DFT results

Formula	Theory	Remark	ΔEv (CdSe relative to ZnSnAs2) [eV]	ΔEc (CdSe relative to ZnSnAs2) [eV]
F-43m CdSe(100) on I-42d ZnSnAs2(100), fit 3	r²SCAN+rVV10	not checked against measurements	-0.65	0.00